Computed values

formula, symmetry, functional, formation energy per atom [eV atom⁻¹]
Mo6 P8 Si1, P31m, r2SCAN meta-GGA, -0.6
Bi4 O7, P21, r2SCAN+rVV10, -1.2
YAgS2, P21/c, r2SCAN meta-GGA, -1.6
Ce1 La1 Si4, P6/mmm, DFT (PBE), -0.6
Cu1 In1 Sn1 Te4, I-4, r2SCAN+rVV10, -0.3
Li1 N2, P63/mmc, r2SCAN meta-GGA, -0.3
Ba1 Nb7 O9, P4/mmm, r2SCAN meta-GGA, -2.5
Co1 P1 Sr1, P63/mmc, r2SCAN meta-GGA, -0.7
KCuS, P63/mmc, r2SCAN+rVV10, -0.8
Ca1 F1 H1 O1, Pnma, r2SCAN meta-GGA, -2.8
LiTeO3, R3, r2SCAN meta-GGA, -1.4
Ag1 Mg3, Fm-3m, r2SCAN meta-GGA, -0.1
Pt3Ga5Si, P3m1, r2SCAN meta-GGA, -0.6
RbMgHF2, P4/mmm, r2SCAN+rVV10, -2.5
Ga2 H8 K1 Na1, R-3m, r2SCAN+rVV10, -0.2
Al2 Mg2 Se5, P-3m1, optB86b-vdW, -1.1
MgPdZnGe, F-43m, r2SCAN meta-GGA, -0.2
Ga2SiF6, P-3m1, r2SCAN+rVV10, -2.6
Ba2 Si1 Te4, P21/m, r2SCAN+rVV10, -1.3
ZrOF2·6H2O, P2/m, r2SCAN meta-GGA, -1.5
chalcopyrite zinc silicon nitride, -, r2SCAN+rVV10, -1.0
Ag1 Cl4 K3, R3m, r2SCAN meta-GGA, -1.8
In1 O8 Sb1 Sn2, C2/m, r2SCAN meta-GGA, -1.8
Ir6GeP2, I4/mmm, r2SCAN meta-GGA, -0.3